First-principles data

clean rutile SnO$_{2}$(110), surface Sn atom (bonded to 5 O, and to N of the adsorbate; 1.3 Å below the adsorbate-free surface's top heavy atom) beside reacted HfCp(NMe2)3 (split into C9H17HfN2 (on O) and C2H6N (on Sn)), coverage 0.78 per nm² / HSE06 ΔSCF on r²SCAN+rVV10 geometries (remark: its lab check passed, but had no case like this; other products may be lower) / binding energy offset of the tin 3d5/2 photoemission peak from the substrate's own peak: -0.26 eV
wet-etch acid hydrolysis of the Si-C bond of Si(OH)$_{3}$-C$_{2}$H$_{5}$ by H$_{3}$O⁺ in water (cluster model of a low-κ film as made or after plasma), 3 further explicit waters, etchant at 1 mol/L, dissociative path / LC-ωPBE-D3(BJ)/SMD//B3LYP-D4 (remark: this method missed its lab check; probably too high, as the hydronium must stay beside the bond) / effective activation Gibbs energy at 25 °C (maximum rise above the lowest preceding minimum, reactants included): 173.4 kJ mol⁻¹ / log10 of the per-bond transition state theory rate in s⁻¹ at 25 °C in 1 M etchant: -17.6
regular Si atom (as a self-trapping site) near the interface of SiO2 on Si3N4, 5.4 Å into the amorphous Si3N4 from interface 1, at a site bonded to 4 N / HSE06 (remark: one site in one model; the carrier is trapped on other atoms nearby; not converged with the cell's size; this method missed its lab check) / effective electron correlation energy, U_eff, of the defect in charge state -1: 0.72 eV
SiHCl(CH$_{3}$)$_{2}$ + SiH$_{4}$ → SiH$_{2}$ClCH$_{3}$ + SiH$_{3}$CH$_{3}$ (gas-phase ligand exchange) / r²SCAN-D4//ωB97X-D3(BJ) (remark: not checked against measurements) / enthalpy change of the reaction at 298 K: 12.1 kJ mol⁻¹
SiO$_{2}$(101) (α-cristobalite, 4.9 single silanols/nm²), reaction O-H* + SiCl4 + pyridine → O-SiCl3* + pyridine·HCl (first ligand exchange), 1.63 nm² cell / RPBE//r²SCAN+rVV10 (remark: r2SCAN+rVV10 missed its lab check on barriers) / activation energy from the adsorbed state: 0.86 eV / energy of the transition state with respect to the infinitely separated reactants: 0.91 eV / reverse energy barrier from the product state before desorption: 1.37 eV / overall ΔE‡ including the desorption step (greatest rise from any state to any that follows it): 0.91 eV
one Re atom on a free-standing octahedral (1T) HfSe$_{2}$ monolayer missing one Se atom from its upper face / RPBE on r²SCAN+rVV10 geometries (remark: not checked against measurements) / penetration barrier from above, relative to the landing site: 1.12 eV / activation energy for passing through the sheet from below, starting from the landing site: 1.35 eV
rhombohedral BaTiO$_{3}$, Mn-on-Ti substitution (Mn$_{Ti}$) / HSE06 / nearest-neighbor Mn-O distance (charge state -3): 2.14 Å / Mn off-site displacement, q = -3: 0.15 Å
Al2O3 on Ga-terminated GaAs(001), O atom (bonded to 1 Al at 1.78 Å and 2 Ga at 1.85 to 2.26 Å; 2.3 Å from the defect's centre; 0.2 Å into the amorphous Al2O3 from the interface) at a Ga dangling bond (backed by two As and one O) (charge -1; 0.2 Å into the GaAs from the interface) in a stack / r²SCAN ΔSCF on HSE06 geometries (remark: atoms' shifts narrowly missed their lab check; one small model of the interface; includes a wider rearrangement of the stack) / oxygen 1s binding energy minus its average over the interior of the amorphous Al$_{2}$O$_{3}$ lacking the defect: -1.91 eV
hydroxylated wurtzite ZnO(0001) with a bridging OH density of 5.6 × 10¹⁴ cm⁻², surface O atom (bonded to 3 Zn, and to In of the adsorbate; level with the adsorbate-free surface's top heavy atom) beside the adsorbed product of the step O-H* + InCp → O-In* + CpH, coverage 0.92 per nm² / r²SCAN+rVV10 (remark: the slab has an unscreened polarization field; the product may have lower forms) / smallest bonded O–Zn distance: 2.05 Å / longest O-Zn bond distance: 2.19 Å / interatomic distance of the O-In bond (substrate to adsorbate): 2.10 Å
amorphous In-Zn oxide (In:Zn = 1:5), O atom (neighbours Zn at 1.92 Å (which has 4 O), Zn at 1.95 Å (3 O), Zn at 2.04 Å (4 O), Zn at 2.08 Å (4 O); 3.32 Å from the defect) at an O vacancy (charge 0; the missing O was bonded to 1 In and 3 Zn; nearest metals Zn at 1.7 Å, In at 1.8 Å, Zn at 2.1 Å, Zn at 2.2 Å and Zn at 3.2 Å) / r2SCAN (remark: not checked against measurements; a learned potential made the glass; includes a lasting rearrangement of the glass; with the core hole its sign may differ) / ΔE$_{B}$(O 1s, initial state) with respect to the pristine-film O average: 0.63 eV / O 1s binding energy shift in the initial-state approximation, relative to the same atom without the defect: 0.42 eV
amorphous In-Ga-Zn-O (In:Ga:Zn = 1:1:2), O atom (bonded to 3 In and 1 Ga; 3.63 Å from the defect) at interstitial H (charge +1; as a hydroxyl; nearest metals Ga at 2.5 Å, In at 2.7 Å, Zn at 2.7 Å, Zn at 2.7 Å and Zn at 2.9 Å) / HSE06 on r²SCAN geometries (remark: such values missed their lab check; a learned potential made the glass) / ¹⁷O quadrupole coupling constant (C_Q): -2.74 MHz
Sb-substituted cubic SrTiO$_{3}$ (Pm-3m) ([Sb] = 2.1×10²¹ cm⁻³, 12.5% of Ti sites), periodic array of neutral dopants, at the undoped r2SCAN lattice, no spin-orbit coupling / LAK on r²SCAN geometries (remark: the same calculation in HSE06 missed its lab check; forms that distort the whole host were lower) / calculated doping-induced change in the separation of the host-like conduction and valence band edges: 0.394 eV
TiTaN2 in I41/amd, Ag on Ti's site, an ordered alloy / optB86b-vdW on r²SCAN geometries (remark: not checked against measurements) / solution energy of Ag relative to bulk Ag and bulk Ti: 5.77 eV
fluorite CaF$_{2}$, O–O complex (O$_{F}$–O$_{F}$), charge +1, D2h symmetry / r2SCAN / O-O bond distance at the defect site: 1.341 Å / net integrated spin magnetization: 1 Bohr magnetons
hydrogen interstitial (H_i) in a-In-Al-Zn-O with In:Al:Zn = 3:1:2 / DD-PBE0 + transition-state theory with r²SCAN prefactors (remark: a learned potential made the glass; the activation energy is too high, to judge by measurements on In-Ga-Zn oxides) / sample-to-sample σ of the diffusion activation energy E$_{a}$(D), charge +1, temperature range 100–400 °C: 0.18 eV
bond-breaking step NH$_{3}$* → NH$_{2}$* + H* on fluorine-precovered ruthenium (0001), 11.8 F nm⁻², 1.02 nm² cell / harmonic transition-state theory on optB88-vdW//rev-vdW-DF2 (remark: the same calculation in rev-vdW-DF2 missed its lab check on clean surfaces' barriers; the barrier may be too high, as the path starts above the reactants' lowest state) / log10 of the forward rate constant in s⁻¹ at 200 °C: -13.8 / log10 of the forward rate constant in s⁻¹ at 300 °C: -9.2 / log10 of the forward rate constant in s⁻¹ at 400 °C: -6.0 / log10 of the reverse rate coefficient in s⁻¹ per surface site at 300 °C, for unit coverages of the reacting species: 6.1 / log10 of the reactive sticking probability at 300 °C, assuming no blocking by the layer: -7.7
pristine α-Al$_{2}$O$_{3}$(0001), gain peak (mostly the C-H stretch of CH3 bonded to N; the higher in wavenumber of 2 such) in the infrared difference spectrum (after less before, reacting groups only, field normal to the surface, 20 cm-1 line width) of the step SiMe2(NMe2)2 → SiMe2(NMe2)* + NMe2*, 1.4 nm² cell / r²SCAN+rVV10 (remark: not checked against measurements; other bonds also changed, which the equation doesn't show; the product may have lower forms) / gain in integrated IR intensity per cell, taken as that of one line of matching height: 9.2 km/mol
Al$_{7}$BN$_{8}$ in Cm, Ag-on-B substitution (Ag$_{B}$), an ordered alloy / DD-RSH-CAM (remark: a charge may not be stable; the carriers may be the host's own) / q$_{min}$ (lowest stable charge state): -4 e
antiparallel CdCl$_{2}$ bilayer undergoing an interlayer translation from the AbC AcB to the AbC BaC registry, sites lettered from the bottom, anions in capitals / rev-vdW-DF2 (remark: the same calculation in r2SCAN+rVV10 missed its lab check) / width of a shear stacking boundary according to the Frenkel-Kontorova model: 2.75 nm
Pd$_{2}$Si in P$\bar{6}$2m, Ag-on-Pd substitution (Ag$_{Pd}$), the lowest of the inequivalent sites / r2SCAN (remark: not checked against measurements) / solution energy of Ag relative to bulk Ag and bulk Pd: 1.03 eV
otherwise H-saturated Ge(001)(2×1), reaction PHC(CH3)3* → PH2* + CH2C(CH3)2(g) (β-hydride elimination; the group's β H atom goes to the P atom that bore the alkyl) at the two atoms of one dimer (Ge-PHC(CH3)3 and Ge-H), 2.56 nm² cell / r²SCAN+rVV10 (remark: its electronic state is in doubt) / ΔZPE‡: -0.17 eV
hydrogenated amorphous silicon carbonitride (SiCN:H) with 21% H (modelled as Si46N32C26H28), reaction Si-N + H2 → Si-H + H-N of one molecule with one Si-N bond, at one 1.79 Å bond picked as typical, with the attacked Si bonded to 4 N, and the leaving N to 3 Si at angles of 115° and 124° to the bond / transition-state theory on r²SCAN+rVV10 (remark: not checked against measurements; the glass is a bond-switching model; this glass's gap and easiest reactions may be those of defects; may be several orders of magnitude too high; no tunnelling or back reaction) / log10 of the rate constant in s⁻¹ from the pre-reaction complex at 25 °C: -20.0 / reaction rate per bond at 25 °C in equilibrium with a gas reservoir at 1 bar (log10 of the value in s⁻¹): -35.4
amorphous In-Ga oxide (In:Ga = 1:2), O atom (neighbours Ga at 1.85 Å (which has 4 O), Ga at 1.93 Å (5 O), Ga at 1.93 Å (5 O); 3.09 Å from the defect) at an O vacancy (charge 0; the missing O was bonded to 3 Ga; nearest metals Ga at 1.6 Å, Ga at 1.7 Å, Ga at 2.3 Å, Ga at 2.9 Å and Ga at 3.1 Å), 1 eV broadening, energy scale calibrated to ZnO's measured peak / r²SCAN with a full core hole (remark: such values missed their lab check; a learned potential made the glass) / onset energy of the oxygen K-edge NEXAFS spectrum at the 0.25 Mb level: 532.31 eV / spectral centroid E$_{c}$ of the oxygen K-edge absorption in the range 528 to 548 eV: 539.08 eV / O K-edge NEXAFS peak position (1st of 3): 534.7 eV / energy of the 2nd of 3 maxima in the oxygen K-edge X-ray absorption spectrum: 541.6 eV / energy of the 3rd of 3 peaks in the O K-edge XAS spectrum: 545.7 eV
clean Mo(110) surface, band of the antisymmetric deformation of CH3 bonded to N (the lower in wavenumber of 2 such; 2 modes per cell) at the reacting site before the step NMe2* → MeN=CH2* + H* (earlier: NMe2 is adsorbed alone), 1.1 nm² cell / r²SCAN+rVV10 (remark: such values missed their lab check in r2SCAN+rVV10) / position of the band's lowest-lying mode in the harmonic approximation: 1374 1/cm / harmonic vibrational frequency of the band's highest mode: 1390 1/cm
monoclinic HfO$_{2}$, Si–W complex (Si$_{Hf}$–W$_{Hf}$), charge +1, C1 symmetry, local vibrational mode: the highest of 2, mainly a stretch of O-Si / PBEsol at r²SCAN's lattice (remark: its lab check passed, but had no case like this) / harmonic wavenumber ν̃: 919 1/cm
breaking of the Ti-O bond in a cluster model of TiO$_{2}$, Ti(OH)$_{3}$-OTi(OH)$_{3}$, by HF with H$_{3}$O⁺ participation in the aqueous phase, 3 further explicit waters, etchant at 1 mol/L, its parts already together, a path on which the metal first binds the new group / LC-ωPBE-D3(BJ)/SMD//B3LYP-D4 (remark: this method missed its lab check; rough, as its top isn't a saddle; the metal has fewer neighbors than in many solids, so may react far more easily than its film; the metal may hold too few waters; ωB97M-V's barriers on metals are below measured ones; forms with a further bridge, which can be much lower, were left out) / effective activation Gibbs energy at 25 °C (maximum rise above the lowest preceding minimum, reactants included): 42.1 kJ mol⁻¹ / log10 of the Eyring rate constant per bond (s⁻¹) at 25 °C and 1 M preassociated etchant: 5.4
amorphous Ga-Zn oxide (Ga:Zn = 1:5), O atom (neighbours Zn at 1.96 Å (which has 4 O), Zn at 1.97 Å (4 O), Zn at 1.97 Å (4 O), Zn at 2.00 Å (4 O)), defect-free, quenched sample 7, rearranged to a lower form, 1 eV broadening, energy scale calibrated to ZnO's measured peak / r²SCAN with half a core hole (remark: such values missed their lab check; a learned potential made the glass) / onset energy of the oxygen K-edge NEXAFS spectrum at the 0.25 Mb level: 531.93 eV / spectral centroid E$_{c}$ of the oxygen K-edge absorption in the range 528 to 548 eV: 538.83 eV / O K-edge NEXAFS peak position (1st of 3): 534.4 eV / energy of the 2nd of 3 maxima in the oxygen K-edge X-ray absorption spectrum: 537.4 eV / energy of the 3rd of 3 peaks in the O K-edge XAS spectrum: 540.5 eV
AlSb (F-43m) with a substitutional carbon concentration of 1.1×10²¹ cm⁻³ (6.25% of the aluminum sublattice), periodic array of neutral dopants, at the undoped r2SCAN+rVV10 lattice, no spin-orbit coupling / HSE06 on r²SCAN geometries (remark: not checked against measurements) / total magnetization per dopant atom: 0.50 Bohr magnetons / C magnetic moment: 0.05 Bohr magnetons / magnetic moment on the atoms neighboring C: 0.16 Bohr magnetons
Co(acac)3 adsorbed on Co/Si-terminated CoSi(100) precovered with 5.1 Cl per nm², 1.56 nm² cell, acac: acetylacetonate / optB88-vdW//rev-vdW-DF2 (remark: the same calculation in rev-vdW-DF2 missed its lab check on clean surfaces) / E$_{ads}$ (negative if bound): -0.96 eV
amorphous In-Ga-Zn-O (In:Ga:Zn = 1:3:6), Ga atom (neighbours O at 1.86, 1.90, 1.91 and 2.17 Å; nearest metal Zn at 2.82 Å; 1.83 Å from the defect) at an O vacancy with one H 2.4 Å away (charge 0; as H on metal; the missing O was bonded to 1 Ga and 2 Zn; the metals nearest to the vacant site are Zn at 1.6 Å, Ga at 1.8 Å, Ga at 2.7 Å, Zn at 2.9 Å and Zn at 3.4 Å) / r2SCAN (remark: not checked against measurements; a learned potential made the glass; this method's Ga and In couplings were 30 to 70% too small in two measured radicals; the isotropic part lacks core polarization; this form is never the stable one in HSE06) / isotropic component of the ⁶⁹Ga hyperfine coupling tensor: 1045 MHz / ⁶⁹Ga principal hyperfine coupling (smallest in magnitude): 1006 MHz / ⁶⁹Ga hyperfine principal value (intermediate in magnitude): 1008 MHz / principal ⁶⁹Ga HFCC (largest in magnitude): 1122 MHz
the reaction CH3* → CH2* + H* on Ir(100) / optB88-vdW//rev-vdW-DF2 (remark: not checked against measurements) / reaction energy for separately adsorbed reactants and products: -0.39 eV
breaking of the Ga-O bond in a cluster model of Ga$_{2}$O$_{3}$, Ga(OH)$_{2}$(H$_{2}$O)-OGa(OH)$_{2}$(H$_{2}$O), on reaction with H$_{3}$PO$_{4}$ in the aqueous phase, 3 further explicit waters, etchant at 1 mol/L, a path on which the metal first binds the new group / PBE0-D3(BJ)/SMD//B3LYP-D4 (remark: this method missed its lab check; the change with temperature is unreliable; the metal has fewer neighbors than in many solids, so may react far more easily than its film; the metal may hold too few waters; ωB97M-V's barriers on metals are below measured ones; forms with a further bridge, which can be much lower, were left out) / log10 of the per-bond transition state theory rate in s⁻¹ at 160 °C in 1 M etchant: 9.3